DFT results

IrAl thermal ALD on Al/Ir-terminated IrAl(110) using sequential IrH(PF3)4, Al(N(CH3)2)3 and H2 pulses, doses: 10 Pa for 2 s then 100 Pa for 10 s then 100 Pa for 10 s, with 5 s purges by a mean-field microkinetic model on optB88-vdW//rev-vdW-DF2 (worse than guessing on published processes) (remark: this model missed its lab check; growth from the precursor alone may be false; no growth of IrAl, with solid AlN favoured; that may be false, as this functional puts deposition too far uphill) → net Al GPC at 100 °C 0.00 atoms/nm², net Ir GPC at 100 °C 0.00 atoms/nm²
RhCl3/Al(CH3)2Cl/H2 thermal ALD of RhAl (dosed in that order) on Al/Rh-terminated RhAl(110), doses: 10 Pa for 2 s then 100 Pa for 10 s then 100 Pa for 10 s, with 5 s purges by a mean-field microkinetic model on optB88-vdW//rev-vdW-DF2 (worse than guessing on published processes) (remark: this model missed its lab check; growth from the precursor alone may be false; saturation is unsure, as dense layers rebuild the surface; self-limited growth) → net Al GPC at 200 °C 4.2 atoms/nm², net Rh GPC at 200 °C 5.8 atoms/nm²
thermal ALD of RuAl on Al-terminated RuAl(100) from Ru(C6H6)(chd), then Al(CH3)3, then H2, doses: 10 Pa for 2 s then 100 Pa for 10 s then 100 Pa for 10 s, with 5 s purges, chd: 1,3-cyclohexadiene by a mean-field microkinetic model on r2SCAN+rVV10//rev-vdW-DF2 (worse than guessing on published processes) (remark: this model missed its lab check; growth from the precursor alone may be false; the model has no sink for the precursor's carbon, so any that stays limits growth; no growth of RuAl, with solid C favoured; that may be false, as this functional puts deposition too far uphill; the co-reactant alone keeps depositing its own metal; not yet steady) → net Al GPC at 300 °C 0.76 atoms/nm², net Ru GPC at 300 °C 0.00 atoms/nm²
thermal ALD of TiAl on Al-terminated γ-TiAl(110) from TiCl4, then Al(CH3)2Cl, then H2, doses: 10 Pa for 2 s then 100 Pa for 10 s then 100 Pa for 10 s, with 5 s purges by a mean-field microkinetic model on r2SCAN+rVV10//rev-vdW-DF2 (worse than guessing on published processes) (remark: this model missed its lab check; saturation is unsure, as dense layers rebuild the surface; the slab's lower magnetic state isn't used; no growth of TiAl, with solid TiC favoured; that may be false, as this functional puts deposition too far uphill; not yet steady; the outcome rests on a by-product's vapour pressure, which is very unsure) → net Al GPC at 200 °C 0.00 atoms/nm², net Ti GPC at 200 °C 0.00 atoms/nm²
thermal ALD of Al3Ti on Al-terminated Al3Ti(110) from TiCpCl3, then Al(N(CH3)2)3, then H2, doses: 10 Pa for 2 s then 100 Pa for 10 s then 100 Pa for 10 s, with 5 s purges by a mean-field microkinetic model on rev-vdW-DF2 (worse than guessing on published processes) (remark: this model missed its lab check; the model has no sink for the precursor's carbon, so any that stays limits growth; no growth of Al3Ti, with solid AlN favoured; that may be false, as this functional puts deposition too far uphill; not yet steady) → net Al GPC at 400 °C 0.26 atoms/nm², net Ti GPC at 400 °C 0.00 atoms/nm²